First-principles data

With DFT (r2SCAN), we obtain for Sn3PtSe2S6 (space group R-3m) (remark: doubtful: it includes the strain energy of another functional's geometry) a mixing energy relative to Sn3PtS8 and Sn3PtSe8 in the R-3m structure of 12.19 meV atom⁻¹. Calculations on Sn3PtSe4S4 (space group C2/m) with DFT (PBE) (remark: doubtful: it includes the strain energy of another functional's geometry) yield a mixing energy relative to Sn3PtS8 and Sn3PtSe8 in the R-3m structure of 7.797 meV atom⁻¹.